Simulation summary

crystal  system  theory  remark  isotropic ¹⁷O hyperfine constant A_iso [MHz]  anisotropic part b of the ¹⁷O hyperfine interaction (A∥ = a_iso + 2b) [MHz]
B4 OZn  substitutional Na impurity at the Zn site next to a substitutional N impurity at the O site, charge +2, spin 1, about C1 symmetry, nucleus: O with 1 N at 1.25 Å, 1 Zn at 2.11 Å and 1 Na at 2.21 Å, 1.25 Å from the atom with the most spin  r2SCAN on HSE06 geometries  in a test radical the isotropic part was over 25% off the all-electron value  -41.4  27.6